Computed values

According to B3LYP-D4/C-PCM with 12 explicit outer waters, aqueous [PtCl(OH)5]²⁻ (octahedral, singlet) has a mean Pt–Cl bond distance of 2.369 angstrom, a mean Pt–OH bond distance of 2.026 angstrom, a n_HB donated to outer-shell waters of 4 and a number of HOH···solute hydrogen bonds from the outer waters of 11.
At the B3LYP-D4/C-PCM with 12 explicit outer waters level, [PtCl2(OH)4]²⁻(aq) (octahedral, singlet) shows a mean Pt–Cl bond distance of 2.373 angstrom, a mean Pt–OH bond distance of 2.023 angstrom, a n_HB donated to outer-shell waters of 4 and a number of HOH···solute hydrogen bonds from the outer waters of 8.